| Formula | Method | Remark | Result |
|---|---|---|---|
| In (101)/CaZrO3 (001) (orthorhombic perovskite type) | r2SCAN+rVV10 | this method failed a lab check: a work of adhesion's change between two substrates | interface separation energy 0.73 J/m²; work of adhesion (capped at twice the metal surface energy) 0.73 J/m²; Young–Dupré contact angle 66 degrees |
| YSe (100) [Fm-3m] on top of Ti2AlN (0001) [P63/mmc] | r2SCAN+rVV10 | - | work of separation per unit area 2.19 J/m²; shortest interatomic distance across the interface 2.62 angstrom; work function difference (YSe minus Ti2AlN) -2.08 eV |
| MoSe2 (0001) [P63/mmc] on top of CuBS2 (110) [I-42d] | r2SCAN+rVV10 | - | work of separation per unit area 0.28 J/m²; shortest interatomic distance across the interface 3.31 angstrom; interface dipole (ID) 0.08 eV |
| Fm-3m TaC(100) on Pm-3m TmIn3(100) | r2SCAN+rVV10 | - | work of separation per unit area 2.34 J/m²; shortest interatomic distance across the interface 2.43 angstrom; work function difference (TaC minus TmIn3) 0.06 eV |
| Zr2InN (0001) [P63/mmc] on top of InGaAs2 (112) [P-4m2] [zincblende (110)] | r2SCAN+rVV10 | this method failed a lab check: work of separation | work of separation per unit area 2.83 J/m² |
| GaN (110) [F-43m] on top of SrZnO2 (001) [Pnma] | r2SCAN+rVV10 | - | work of separation per unit area 1.98 J/m²; shortest interatomic distance across the interface 1.86 angstrom; interface dipole (ID) 0.91 eV |
| Ir (001)/IrO2 (110) (rutile type) | r2SCAN+rVV10 | - | interface separation energy 2.73 J/m²; work of adhesion (capped at twice the metal surface energy) 2.73 J/m²; Young–Dupré contact angle 103 degrees; interface distance d_int 1.61 angstrom |
| Th (100) [Fm-3m] on top of Zr3GeO8 (001) [I-42m] | r2SCAN+rVV10 | this method failed a lab check: work of separation | work of separation per unit area 3.50 J/m² |
| Ba2ZnN2 (001) [I4/mmm] on top of Se (10-10) [P3121] | r2SCAN+rVV10 | - | work of separation per unit area 1.11 J/m²; shortest interatomic distance across the interface 1.85 angstrom; interface dipole (ID) -2.77 eV |
| BaSe3 (100) [P-421m] on top of Mg3NF3 (100) [Pm-3m] | r2SCAN+rVV10 | - | work of separation per unit area 0.42 J/m²; shortest interatomic distance across the interface 2.31 angstrom; interface dipole (ID) 0.99 eV |
| Pm-3m ZrIr3(100) on Im-3m Ir3Ge7(100) | r2SCAN+rVV10 | - | work of separation per unit area 4.05 J/m²; shortest interatomic distance across the interface 2.42 angstrom; work function difference (ZrIr3 minus Ir3Ge7) 0.56 eV |
| Er (0001) [P63/mmc] on top of NiAl (111) [Pm-3m] | r2SCAN+rVV10 | - | work of separation per unit area 3.72 J/m²; shortest interatomic distance across the interface 2.47 angstrom; work function difference (Er minus NiAl) -1.03 eV |